Computed values

1. BaSrTi2O6 [#225]: HSE06 (remark: doubtful: it includes the strain energy of another functional's geometry) energy relative to the composition-weighted average of SrTiO3 and BaTiO3 in their I4/mcm forms 8.003 meV atom⁻¹